DFT results

r²SCAN gives orthorhombic Th2NiB10 (Pbam) a permittivity at 633 nm (ε1) of -1.7 and a permittivity at 633 nm (ε2) of 11.
r²SCAN gives orthorhombic SrZn4Ga2 (Cmmm) a permittivity at 633 nm (ε1) of 2.2 and a permittivity at 633 nm (ε2) of 25.